Ge₄S₃Se₅ (100) in C2, monoclinic, 15.3 Å film
functional: DFT-PBEsol
EA: 4.32 eV

Al₅PAs₃Sb (112̄0) in R3m, rhombohedral, 4.0 Å film
functional: revTPSS
EA: 3.65 eV

KCaCO₃F (112̄0) in P6̄m2, hexagonal, 7.6 Å film
functional: DFT-PBEsol
EA: 1.78 eV

InGaMgO₄ (112̄0) in R3m, rhombohedral, 5.0 Å film
functional: DFT-PBE
EA: 3.99 eV

WTiO₄ (100) in Imm2, orthorhombic, 6.0 Å film
functional: revPBE
EA: 3.57 eV

SnSi5 in P3m1, (11-20) surface, 4.0 Å film, hydrogen-capped
functional: DFT-r2SCAN
EA: 2.92 eV

LuAuSn in F-43m, (110) surface, 4.6 Å film
functional: DFT-PBEsol
EA: 3.65 eV

Ge₂SSe in P2₁/m, monoclinic, freestanding sheet, 1 layer
functional: DFT-PBE
EA: 3.32 eV

InSbSTe₂ in R3m, rhombohedral, freestanding sheet, 2 layers
functional: r²SCAN+D3(BJ)
remark: doubtful
EA: 4.92 eV

HfZrS₆ in Pm, monoclinic, freestanding sheet, 2 layers
functional: DFT-PBE
remark: doubtful
EA: 5.12 eV

monoclinic ZrO2 in P21/c, (001) surface, 5.2 Å film
functional: DFT-PBE
EA: 3.21 eV
experimental value: ZrO2 (phase not stated): electron affinity 2.07 eV

MgZn₂Se₃ (010) in Imm2, orthorhombic, 12.2 Å film
functional: HSE06@PBE
EA: 3.75 eV